DFT results

[HSE06@PBE] hexagonal diamond Si(0001) surface (space group P63/mmc), slab thickness 9.5 Å, H-passivated: ionization potential = 4.94 eV
[HSE06@PBE] rhombohedral CdPbSSe(11-20) surface (space group R3m), 6.1 Å thick film: electron affinity = 3.25 eV
[DFT (LDA)] rhombohedral ordered Al0.5Ga0.5N (space group R-3m): calculated band gap = 2.01 eV
[DFT (LDA)] trigonal SnTiTe4 (space group P3m1), Nb incorporated on the Ti sublattice (Nb_{Ti}), 1/4 substitution: density of states within about 0.4 eV of the Fermi level = 0.647 states/eV per atom
[PET-OMat-S+D3(BJ) (machine-learned potential)] cubic NiMg3K4F12 (space group Im-3m): transverse speed of sound in a polycrystal = 3.700 km/s, elastic Debye temperature = 519.7 K
[rSCAN] ordered CrSiTe2.5S0.5, two-dimensional (2D) nanosheet (remark: doubtful: it includes the strain energy of another functional's geometry): energy of formation = -0.37 eV per atom
[MACE-MPA-0+D3(BJ) (machine-learned potential)] orthorhombic AlGa5As6 (space group C222): transverse speed of sound in a polycrystal = 2.700 km/s, elastic Debye temperature = 316.2 K
[DFT-r2SCAN] trigonal Ga2InAsSb2(11-20) surface (space group P3m1), 8.8 Å thick film: ionization potential = 4.92 eV
[DFT (LDA)] cubic AlSc3 (space group Pm-3m) (remark: doubtful: it includes the strain energy of another functional's geometry): energy of formation = -0.27 eV per atom
[DFT-r2SCAN] monoclinic PdPt3Ge2Si2 (space group Pm): density of states within about 0.4 eV of the Fermi level = 0.251 states/eV per atom
[DFT-PBEsol] orthorhombic PtNiCoSi6 (space group Imm2): density of states within about 0.4 eV of the Fermi level = 0.172 states/eV per atom, energy of mixing from CoNi2Si6 and CoPt2Si6 in the Immm structure = 12.29 meV/atom
[r²SCAN+SOC] hexagonal Re2C (space group P63/mmc), neutral interstitial H (H_{i}), C-rich limit, 24-atom supercell (remark: doubtful: it includes the strain energy of another functional's geometry): defect formation energy = 0.70 eV
[DFT-PBE] tetragonal Al2CuNi (space group P4/mmm), Ag incorporated on the Cu sublattice (Ag_{Cu}), 12.5% Ag substitution: density of states within about 0.4 eV of the Fermi level = 0.238 states/eV per atom
[DFT-r2SCAN] 2H-ZnSe(10-10) surface, 7.0 Å thick film: mean distance to the nearest neighbour = 2.376 Å, distance between the film's outermost nuclei = 5.048 Å, shortest distance between two atoms = 2.333 Å
[PET-OMat-S (machine-learned potential)] W2MoSi6 (space group Fmmm), Cr substituting for W, 1 in 6: substitution energy = 0.14 eV
[RPBE] bcc W(110) surface, 17.9 Å thick film: density of states within about 0.2 eV of the Fermi level = 0.591 states/eV per atom
[rev-vdW-DF2] HfTaC2 (space group R-3m), (10-10) surface, 5.5 Å film (remark: doubtful: it includes the strain energy of another functional's geometry): surface energy = 4.10 J/m²
[PET-OMat-S (machine-learned potential)] rhombohedral VGaC2 (space group R3m), Hf incorporated on the vanadium sublattice (Hf_{V}), 1/7 substitution: substitution energy = -0.57 eV
[DFT-r2SCAN] orthorhombic ordered Sn0.2Ge0.8 (space group Imm2), As incorporated on the Ge sublattice (As_{Ge}) (site 5 of 5), 6.25% As substitution: density of states within about 0.4 eV of the Fermi level = 0.139 states/eV per atom
[DFT-PBE] rhombohedral AlInNSb(11-20) surface (space group R3m), 3.9 Å thick film: electron affinity = 3.73 eV
[PBE0] monoclinic Zn2MnTe3 (space group Cm), Cl incorporated on the Te sublattice (Cl_{Te}) (next to 2 Mn and 2 Zn), 1/18 substitution: calculated widest gap near the Fermi level = 2.083 eV, calculated gap between filled and empty levels = 0.934 eV, net spin moment of the cell = 1 μB, largest spin moment on one atom = 4.492 μB
[PET-MAD-S 1.6 (machine-learned potential)] hcp Ru (space group P63/mmc), (0001) surface, 10.7 Å film: surface energy = 2.75 J/m²
[DFT-PBE] tetragonal PtLaGe(110) surface (space group I41md), 4.6 Å thick film: surface energy = 0.95 J/m²
[DFT (LDA)] trigonal Sn2CdCl6 (space group P-31m): volume = 26.1 Å³ per atom